Relaxed structures from a DFT study of an adatom of Zn on free-standing monolayer 2H-WSe2

They can include metastable forms and reference structures, such as a clean host or a free molecule. Learned potentials proposed many of the starting structures, and made any amorphous part.

A slab (Se72W36Zn), relaxed in HSE06:
109
Lattice="19.7233 0 0 -9.8616 17.0809 0 0 0 19" pbc="T T F"
Se 0 1.896 6.087
Se 3.287 1.898 6.085
Se 6.575 1.898 6.084
Se 9.862 1.898 6.084
Se 13.149 1.898 6.084
Se 16.437 1.898 6.085
Se -1.643 4.744 6.085
Se 1.644 4.744 6.085
Se 4.931 4.745 6.084
Se 8.219 4.745 6.084
Se 11.506 4.745 6.084
Se 14.793 4.745 6.084
Se -3.287 7.591 6.084
Se 0 7.591 6.085
Se 3.288 7.591 6.084
Se 6.575 7.592 6.084
Se 9.862 7.592 6.084
Se 13.149 7.592 6.084
Se -4.93 10.438 6.084
Se -1.643 10.438 6.084
Se 1.644 10.438 6.084
Se 4.931 10.438 6.084
Se 8.218 10.438 6.084
Se 11.506 10.438 6.084
Se -6.574 13.285 6.085
Se -3.287 13.285 6.085
Se 0 13.285 6.084
Se 3.288 13.285 6.085
Se 6.575 13.285 6.085
Se 9.862 13.285 6.085
Se -8.219 16.133 6.087
Se -4.931 16.132 6.085
Se -1.643 16.132 6.084
Se 1.644 16.132 6.084
Se 4.932 16.132 6.085
Se 8.22 16.133 6.087
W 3.288 0 7.747
W 6.575 0 7.746
W 9.862 0 7.745
W 13.149 0 7.746
W 16.436 0 7.747
W -1.644 2.847 7.747
W 1.645 2.847 7.747
W 4.932 2.847 7.746
W 8.219 2.847 7.745
W 11.506 2.847 7.745
W 14.793 2.847 7.746
W -3.287 5.694 7.746
W 0 5.693 7.746
W 3.288 5.694 7.746
W 6.575 5.694 7.745
W 9.862 5.694 7.745
W 13.149 5.694 7.745
W -4.93 8.54 7.746
W -1.643 8.54 7.746
W 1.644 8.54 7.746
W 4.931 8.54 7.746
W 8.219 8.54 7.745
W 11.506 8.54 7.745
W -6.574 11.387 7.746
W -3.287 11.387 7.746
W 0 11.387 7.746
W 3.288 11.387 7.746
W 6.575 11.387 7.746
W 9.862 11.387 7.746
W -8.218 14.234 7.747
W -4.93 14.234 7.746
W -1.643 14.234 7.746
W 1.644 14.234 7.746
W 4.931 14.234 7.746
W 8.219 14.234 7.747
W 0 0 7.751
Se 0.001 1.9 9.41
Se 3.289 1.899 9.408
Se 6.575 1.898 9.407
Se 9.862 1.898 9.407
Se 13.149 1.898 9.407
Se 16.435 1.899 9.408
Se -1.643 4.745 9.408
Se 1.644 4.745 9.408
Se 4.932 4.745 9.407
Se 8.219 4.745 9.407
Se 11.506 4.745 9.407
Se 14.793 4.745 9.407
Se -3.287 7.592 9.407
Se 0.001 7.592 9.407
Se 3.288 7.592 9.407
Se 6.575 7.591 9.407
Se 9.862 7.591 9.407
Se 13.149 7.591 9.407
Se -4.93 10.438 9.407
Se -1.643 10.438 9.407
Se 1.644 10.438 9.407
Se 4.931 10.438 9.407
Se 8.218 10.438 9.407
Se 11.506 10.438 9.407
Se -6.574 13.285 9.408
Se -3.287 13.285 9.407
Se 0 13.285 9.407
Se 3.288 13.285 9.407
Se 6.575 13.284 9.408
Se 9.862 13.284 9.408
Se -8.216 16.131 9.41
Se -4.93 16.132 9.408
Se -1.643 16.132 9.407
Se 1.644 16.132 9.407
Se 4.931 16.132 9.408
Se 8.217 16.131 9.41
Zn -9.861 17.079 12.916

A slab (Se72W36Zn), relaxed in HSE06:
109
Lattice="19.7233 0 0 -9.8616 17.0809 0 0 0 19" pbc="T T F"
Se 0 1.896 6.082
Se 3.287 1.898 6.08
Se 6.574 1.898 6.079
Se 9.862 1.898 6.078
Se 13.149 1.898 6.079
Se 16.436 1.898 6.08
Se -1.643 4.744 6.079
Se 1.644 4.744 6.079
Se 4.931 4.745 6.079
Se 8.218 4.745 6.078
Se 11.505 4.745 6.078
Se 14.793 4.745 6.079
Se -3.287 7.591 6.079
Se 0 7.591 6.079
Se 3.287 7.591 6.079
Se 6.574 7.592 6.078
Se 9.862 7.592 6.078
Se 13.149 7.592 6.078
Se -4.931 10.438 6.079
Se -1.644 10.438 6.079
Se 1.644 10.438 6.079
Se 4.931 10.438 6.079
Se 8.218 10.438 6.079
Se 11.505 10.438 6.079
Se -6.575 13.285 6.079
Se -3.287 13.285 6.079
Se 0 13.285 6.079
Se 3.288 13.285 6.079
Se 6.575 13.286 6.079
Se 9.862 13.285 6.08
Se -8.219 16.133 6.082
Se -4.931 16.132 6.079
Se -1.644 16.132 6.079
Se 1.644 16.132 6.079
Se 4.931 16.132 6.079
Se 8.219 16.133 6.082
W 0 0 7.746
W 3.288 0 7.741
W 6.575 0 7.74
W 9.862 0 7.74
W 13.149 0 7.74
W 16.436 0 7.741
W -1.644 2.847 7.741
W 1.644 2.847 7.741
W 4.931 2.847 7.74
W 8.218 2.847 7.74
W 11.505 2.847 7.74
W 14.792 2.847 7.74
W -3.287 5.694 7.74
W 0 5.693 7.741
W 3.287 5.694 7.74
W 6.575 5.694 7.74
W 9.862 5.694 7.74
W 13.149 5.694 7.74
W -4.931 8.54 7.74
W -1.644 8.54 7.74
W 1.644 8.54 7.74
W 4.931 8.54 7.74
W 8.218 8.54 7.74
W 11.505 8.54 7.74
W -6.574 11.387 7.74
W -3.287 11.387 7.74
W 0 11.387 7.74
W 3.287 11.387 7.74
W 6.574 11.387 7.74
W 9.862 11.387 7.74
W -8.218 14.234 7.741
W -4.931 14.234 7.741
W -1.644 14.234 7.74
W 1.644 14.234 7.74
W 4.931 14.234 7.741
W 8.218 14.234 7.741
Se 0 1.9 9.404
Se 3.288 1.899 9.403
Se 6.575 1.898 9.401
Se 9.862 1.898 9.401
Se 13.148 1.898 9.402
Se 16.435 1.899 9.403
Se -1.644 4.745 9.402
Se 1.644 4.745 9.402
Se 4.931 4.745 9.401
Se 8.218 4.745 9.401
Se 11.505 4.745 9.401
Se 14.792 4.745 9.401
Se -3.287 7.592 9.401
Se 0 7.592 9.402
Se 3.287 7.592 9.401
Se 6.575 7.591 9.401
Se 9.862 7.591 9.401
Se 13.149 7.591 9.401
Se -4.931 10.438 9.401
Se -1.644 10.438 9.401
Se 1.644 10.438 9.401
Se 4.931 10.438 9.402
Se 8.218 10.438 9.402
Se 11.505 10.438 9.402
Se -6.574 13.285 9.402
Se -3.287 13.285 9.402
Se 0 13.285 9.402
Se 3.287 13.285 9.402
Se 6.574 13.285 9.402
Se 9.862 13.284 9.403
Se -8.216 16.131 9.404
Se -4.93 16.132 9.402
Se -1.643 16.132 9.402
Se 1.643 16.132 9.402
Se 4.93 16.132 9.402
Se 8.216 16.131 9.404
Zn -9.848 17.072 12.922

A slab (Se72W36Zn, charge +2), relaxed in rev-vdW-DF2:
109
Lattice="19.8263 0 0 -9.9132 17.1701 0 0 0 19" pbc="T T F"
Se 0 1.907 6.215
Se 3.303 1.907 6.214
Se 6.608 1.909 6.212
Se 9.914 1.907 6.214
Se 13.217 1.907 6.215
Se 16.522 1.904 6.225
Se -1.655 4.767 6.217
Se 1.651 4.771 6.214
Se 4.958 4.769 6.212
Se 8.26 4.769 6.212
Se 11.566 4.771 6.214
Se 14.872 4.767 6.217
Se -3.305 7.633 6.216
Se 0.001 7.63 6.215
Se 3.302 7.631 6.214
Se 6.609 7.633 6.213
Se 9.915 7.631 6.214
Se 13.216 7.63 6.215
Se -4.956 10.492 6.216
Se -1.654 10.492 6.215
Se 1.653 10.496 6.216
Se 4.957 10.493 6.214
Se 8.26 10.493 6.214
Se 11.564 10.496 6.217
Se -6.613 13.354 6.217
Se -3.305 13.357 6.215
Se 0.003 13.354 6.217
Se 3.307 13.357 6.224
Se 6.609 13.36 6.225
Se 9.91 13.357 6.224
Se -8.262 16.217 6.215
Se -4.956 16.215 6.214
Se -1.654 16.215 6.214
Se 1.652 16.217 6.215
Se 4.961 16.214 6.225
Se 8.256 16.214 6.225
W 0.003 0.002 7.898
W 3.305 -0.001 7.898
W 6.609 0.003 7.897
W 9.912 -0.001 7.898
W 13.214 0.002 7.898
W 16.522 -0.002 7.914
W -1.65 2.86 7.904
W 1.652 2.864 7.899
W 4.955 2.861 7.896
W 8.262 2.861 7.896
W 11.566 2.864 7.898
W 14.867 2.86 7.904
W -3.305 5.726 7.9
W -0.002 5.723 7.9
W 3.307 5.722 7.897
W 6.609 5.725 7.896
W 9.91 5.722 7.897
W 13.219 5.722 7.899
W -1.65 8.584 7.899
W 1.652 8.587 7.899
W 4.955 8.585 7.898
W 8.262 8.585 7.898
W 11.565 8.587 7.899
W 14.867 8.584 7.899
W -6.607 11.446 7.9
W -0.002 11.446 7.9
W 3.307 11.445 7.903
W 6.609 11.444 7.898
W 9.91 11.445 7.903
W -3.305 11.45 7.899
W -8.261 14.312 7.904
W -4.959 14.307 7.899
W -1.651 14.307 7.899
W 1.652 14.312 7.903
W 4.958 14.309 7.914
W 8.259 14.309 7.914
Se 0.005 1.907 9.586
Se 3.305 1.908 9.581
Se 6.609 1.91 9.581
Se 9.913 1.908 9.581
Se 13.212 1.907 9.586
Se 16.522 1.913 9.591
Se -1.653 4.77 9.585
Se 1.653 4.772 9.582
Se 4.959 4.768 9.581
Se 8.258 4.768 9.581
Se 11.564 4.771 9.582
Se 14.87 4.77 9.585
Se -3.305 7.634 9.584
Se 0.002 7.63 9.584
Se 3.303 7.63 9.582
Se 6.609 7.631 9.58
Se 9.914 7.63 9.582
Se 13.215 7.63 9.584
Se -4.955 10.492 9.583
Se -1.654 10.492 9.583
Se 1.651 10.493 9.584
Se 4.959 10.489 9.585
Se 8.258 10.489 9.585
Se 11.566 10.493 9.585
Se 6.608 13.347 9.593
Se -6.609 13.354 9.585
Se -3.305 13.357 9.583
Se 0 13.354 9.584
Se 3.299 13.352 9.59
Se 9.918 13.352 9.591
Se -8.259 16.221 9.586
Se -4.955 16.216 9.582
Se -1.655 16.216 9.582
Se 1.65 16.22 9.585
Se 4.949 16.22 9.593
Se 8.267 16.22 9.593
Zn 6.61 15.262 12.788

A slab (Se72W36Zn, charge +1, net moment 1 μB), relaxed in rev-vdW-DF2:
109
Lattice="19.8263 0 0 -9.9132 17.1701 0 0 0 19" pbc="T T F"
Se 0.001 1.904 6.24
Se 3.305 1.907 6.237
Se 6.609 1.907 6.236
Se 9.914 1.907 6.236
Se 13.218 1.907 6.236
Se 16.523 1.907 6.237
Se -1.651 4.768 6.237
Se 1.652 4.768 6.237
Se 4.958 4.769 6.236
Se 8.262 4.768 6.235
Se 11.566 4.769 6.235
Se 14.871 4.769 6.236
Se -3.304 7.631 6.236
Se 0.001 7.63 6.236
Se 3.305 7.63 6.236
Se 6.609 7.631 6.236
Se 9.914 7.631 6.235
Se 13.218 7.63 6.236
Se -4.956 10.493 6.236
Se -1.652 10.492 6.236
Se 1.653 10.493 6.236
Se 4.958 10.493 6.236
Se 8.262 10.492 6.236
Se 11.566 10.493 6.236
Se -6.609 13.354 6.237
Se -3.305 13.355 6.236
Se 0.001 13.354 6.236
Se 3.305 13.354 6.236
Se 6.61 13.355 6.237
Se 9.914 13.355 6.237
Se -8.264 16.218 6.24
Se -4.956 16.216 6.237
Se -1.652 16.215 6.236
Se 1.653 16.216 6.236
Se 4.959 16.216 6.237
Se 8.265 16.217 6.24
W 0 0 7.93
W 3.305 0 7.92
W 6.61 0 7.919
W 9.913 0 7.918
W 13.218 -0.001 7.919
W 16.523 0.001 7.919
W -1.652 2.86 7.919
W 1.654 2.861 7.919
W 4.957 2.862 7.919
W 8.262 2.861 7.918
W 11.566 2.861 7.918
W 14.869 2.862 7.919
W -3.303 5.723 7.919
W 0 5.723 7.919
W 3.305 5.722 7.919
W 6.61 5.723 7.918
W 9.913 5.723 7.918
W 13.218 5.722 7.918
W -4.956 8.585 7.918
W -1.652 8.584 7.918
W 1.653 8.585 7.918
W 4.957 8.585 7.918
W 8.262 8.584 7.918
W 11.567 8.585 7.918
W -6.608 11.445 7.919
W -3.303 11.447 7.919
W 0 11.446 7.918
W 3.305 11.446 7.918
W 6.61 11.446 7.919
W 9.913 11.446 7.919
W -8.26 14.308 7.92
W -4.957 14.308 7.919
W -1.652 14.307 7.918
W 1.653 14.308 7.918
W 4.957 14.308 7.919
W 8.262 14.307 7.919
Se 0.001 1.912 9.606
Se 3.307 1.908 9.603
Se 6.609 1.908 9.601
Se 9.914 1.908 9.601
Se 13.218 1.907 9.601
Se 16.521 1.908 9.603
Se -1.652 4.769 9.602
Se 1.653 4.77 9.602
Se 4.958 4.769 9.601
Se 8.262 4.769 9.601
Se 11.566 4.769 9.601
Se 14.87 4.769 9.601
Se -3.304 7.631 9.601
Se 0.001 7.631 9.601
Se 3.305 7.63 9.601
Se 6.609 7.631 9.601
Se 9.914 7.631 9.601
Se 13.218 7.63 9.601
Se -4.956 10.492 9.601
Se -1.652 10.492 9.601
Se 1.652 10.493 9.601
Se 4.958 10.492 9.601
Se 8.262 10.491 9.601
Se 11.566 10.492 9.601
Se -6.608 13.353 9.602
Se -3.304 13.354 9.601
Se 0.001 13.354 9.601
Se 3.305 13.354 9.601
Se 6.609 13.354 9.602
Se 9.914 13.352 9.603
Se -8.256 16.213 9.606
Se -4.955 16.216 9.602
Se -1.651 16.215 9.601
Se 1.652 16.216 9.601
Se 4.957 16.216 9.602
Se 8.257 16.213 9.606
Zn 19.816 0.003 12.765

A slab (Se72W36Zn), relaxed in r2SCAN+rVV10:
109
Lattice="19.7951 0 0 -9.8975 17.143 0 0 0 19" pbc="T T F"
Se 0 1.901 6.403
Se 3.299 1.905 6.399
Se 6.599 1.905 6.397
Se 9.898 1.905 6.397
Se 13.197 1.905 6.397
Se 16.496 1.905 6.398
Se -1.649 4.761 6.398
Se 1.65 4.761 6.398
Se 4.949 4.762 6.398
Se 8.248 4.762 6.397
Se 11.547 4.762 6.397
Se 14.846 4.762 6.397
Se -3.299 7.619 6.397
Se 0 7.619 6.398
Se 3.299 7.619 6.397
Se 6.599 7.619 6.397
Se 9.898 7.619 6.397
Se 13.197 7.619 6.397
Se -4.949 10.477 6.397
Se -1.649 10.476 6.397
Se 1.65 10.476 6.397
Se 4.949 10.477 6.397
Se 8.248 10.476 6.397
Se 11.547 10.476 6.397
Se -6.599 13.334 6.398
Se -3.299 13.334 6.398
Se 0 13.334 6.397
Se 3.3 13.334 6.398
Se 6.6 13.334 6.398
Se 9.898 13.334 6.398
Se -8.251 16.193 6.403
Se -4.949 16.191 6.398
Se -1.649 16.191 6.397
Se 1.65 16.191 6.397
Se 4.95 16.191 6.398
Se 8.252 16.193 6.403
W 0 0 8.075
W 3.3 0.002 8.064
W 6.599 0 8.063
W 9.898 0 8.062
W 13.197 0 8.063
W 16.495 0.002 8.064
W -1.651 2.857 8.064
W 1.652 2.857 8.064
W 4.95 2.858 8.063
W 8.248 2.857 8.062
W 11.547 2.857 8.062
W 14.846 2.858 8.063
W -3.299 5.715 8.063
W 0 5.714 8.063
W 3.3 5.715 8.063
W 6.599 5.715 8.062
W 9.898 5.714 8.062
W 13.197 5.715 8.062
W -4.949 8.572 8.062
W -1.649 8.572 8.062
W 1.65 8.572 8.062
W 4.949 8.572 8.062
W 8.248 8.571 8.062
W 11.547 8.571 8.062
W -6.598 11.428 8.063
W -3.299 11.429 8.062
W 0 11.429 8.062
W 3.3 11.429 8.062
W 6.599 11.428 8.063
W 9.898 11.428 8.063
W -8.249 14.284 8.064
W -4.949 14.286 8.063
W -1.649 14.286 8.062
W 1.65 14.286 8.062
W 4.95 14.286 8.063
W 8.249 14.284 8.064
Se 0 1.912 9.733
Se 3.302 1.906 9.731
Se 6.599 1.905 9.728
Se 9.898 1.905 9.727
Se 13.196 1.905 9.728
Se 16.494 1.906 9.731
Se -1.65 4.763 9.728
Se 1.651 4.763 9.728
Se 4.95 4.763 9.728
Se 8.248 4.762 9.727
Se 11.547 4.762 9.727
Se 14.846 4.763 9.728
Se -3.299 7.62 9.727
Se 0 7.619 9.727
Se 3.3 7.62 9.727
Se 6.599 7.619 9.727
Se 9.898 7.619 9.727
Se 13.197 7.619 9.727
Se -4.948 10.476 9.727
Se -1.649 10.476 9.727
Se 1.65 10.476 9.727
Se 4.949 10.476 9.727
Se 8.248 10.476 9.728
Se 11.547 10.476 9.728
Se -6.598 13.332 9.728
Se -3.299 13.334 9.727
Se 0 13.334 9.727
Se 3.299 13.334 9.727
Se 6.598 13.332 9.728
Se 9.898 13.331 9.73
Se -8.242 16.187 9.733
Se -4.947 16.191 9.728
Se -1.649 16.191 9.727
Se 1.65 16.191 9.727
Se 4.948 16.191 9.728
Se 8.242 16.187 9.733
Zn 9.892 17.135 12.603

A slab (Se72W36Zn), relaxed in rev-vdW-DF2:
109
Lattice="19.8263 0 0 -9.9132 17.1701 0 0 0 19" pbc="T T F"
Se 0 1.905 6.266
Se 3.305 1.908 6.263
Se 6.61 1.908 6.264
Se 9.914 1.908 6.264
Se 13.218 1.908 6.264
Se 16.522 1.908 6.263
Se -1.653 4.769 6.263
Se 1.652 4.769 6.263
Se 4.957 4.769 6.264
Se 8.261 4.769 6.264
Se 11.566 4.77 6.264
Se 14.869 4.77 6.264
Se -3.305 7.631 6.264
Se 0 7.631 6.264
Se 3.304 7.631 6.264
Se 6.609 7.631 6.264
Se 9.913 7.631 6.264
Se 13.217 7.632 6.264
Se -4.957 10.493 6.264
Se -1.652 10.493 6.264
Se 1.652 10.493 6.264
Se 4.956 10.493 6.264
Se 8.26 10.492 6.264
Se 11.565 10.493 6.264
Se -6.609 13.354 6.263
Se -3.304 13.355 6.264
Se 0 13.354 6.264
Se 3.304 13.355 6.264
Se 6.609 13.354 6.264
Se 9.913 13.354 6.263
Se -8.263 16.217 6.266
Se -4.956 16.216 6.264
Se -1.651 16.216 6.264
Se 1.652 16.216 6.264
Se 4.957 16.216 6.264
Se 8.263 16.217 6.266
W 3.305 0.001 7.944
W 6.609 0 7.945
W 9.914 0 7.945
W 13.218 0 7.945
W 16.522 0.001 7.944
W -1.653 2.862 7.944
W 1.654 2.861 7.944
W 4.957 2.861 7.944
W 8.262 2.862 7.945
W 11.566 2.862 7.945
W 14.87 2.862 7.944
W -3.304 5.724 7.945
W 0 5.722 7.945
W 3.305 5.723 7.945
W 6.609 5.723 7.945
W 9.913 5.723 7.945
W 13.218 5.724 7.945
W -4.957 8.585 7.945
W -1.653 8.585 7.945
W 1.652 8.585 7.945
W 4.956 8.585 7.945
W 8.261 8.585 7.945
W 11.565 8.585 7.945
W -6.609 11.446 7.945
W -3.305 11.447 7.945
W 0 11.447 7.946
W 3.304 11.447 7.946
W 6.608 11.446 7.945
W 9.912 11.446 7.945
W -8.261 14.307 7.944
W -4.957 14.308 7.945
W -1.652 14.309 7.946
W 1.652 14.309 7.946
W 4.957 14.308 7.945
W 8.261 14.307 7.945
W 0 -0.001 7.952
Se 0.001 1.913 9.627
Se 3.306 1.908 9.627
Se 6.609 1.908 9.626
Se 9.914 1.908 9.626
Se 13.218 1.908 9.626
Se 16.521 1.909 9.627
Se -1.653 4.769 9.626
Se 1.652 4.769 9.626
Se 4.957 4.769 9.626
Se 8.261 4.769 9.626
Se 11.566 4.77 9.626
Se 14.87 4.77 9.626
Se -3.305 7.631 9.626
Se 0 7.63 9.626
Se 3.304 7.63 9.626
Se 6.609 7.631 9.626
Se 9.913 7.631 9.626
Se 13.217 7.631 9.626
Se -4.957 10.493 9.626
Se -1.652 10.493 9.627
Se 1.652 10.492 9.627
Se 4.956 10.492 9.626
Se 8.26 10.492 9.626
Se 11.565 10.493 9.626
Se -6.609 13.354 9.626
Se -3.305 13.355 9.626
Se 0 13.355 9.627
Se 3.305 13.355 9.627
Se 6.609 13.354 9.627
Se 9.913 13.353 9.627
Se -8.256 16.213 9.627
Se -4.956 16.216 9.626
Se -1.652 16.217 9.627
Se 1.653 16.217 9.627
Se 4.957 16.216 9.626
Se 8.257 16.214 9.628
Zn -9.91 17.167 12.737
